Simulation summary

Q: What does r2SCAN+D3(BJ) give for Ga$_4$P$_3$As in R3m?
A: The direction-averaged optical dielectric constant is 9.802 and the long-wavelength index of refraction (isotropic average) is 3.131.

Q: What does DFT-PBEsol give for SrH$_2$F$_4$ in Fddd?
A: The direction-averaged optical dielectric constant is 2.022 and the long-wavelength index of refraction (isotropic average) is 1.422.

Q: What does HLE16 give for K$_2$Al$_3$ in I4/mmm (remark: doubtful)?
A: The direction-averaged optical dielectric constant is 11.82 and the long-wavelength index of refraction (isotropic average) is 3.438.

Task: estimate the DFT-PBEsol result for CsMg$_2$Cd$_2$As$_3$ in P$\bar{4}$m2 (remark: doubtful).
Answer: direction-averaged optical dielectric constant 10.26 and long-wavelength index of refraction (isotropic average) 3.203

Q: What does DFT-PBEsol give for Cu$_{3}$K$_{2}$RbSb$_{2}$ in R-3m, No. 166 (remark: doubtful)?
A: The direction-averaged optical dielectric constant is 8.725 and the long-wavelength index of refraction (isotropic average) is 2.954.

Task: estimate the EV93 result for NaIn2Br3 in C2/m (C2 order with 50% unlike pairs).
Answer: direction-averaged optical dielectric constant 4.290 and long-wavelength index of refraction (isotropic average) 2.071

Q: What does DFT-PBEsol give for Hg$_2$SiTe$_4$ in I$\bar{4}$2m (remark: doubtful)?
A: The direction-averaged optical dielectric constant is 12.29 and the long-wavelength index of refraction (isotropic average) is 3.505.

Task: estimate the DFT (LDA) result for KNCO in R3m.
Answer: direction-averaged optical dielectric constant 2.084, long-wavelength index of refraction (isotropic average) 1.444 and double refraction (n$_e$ − n$_o$) 0.228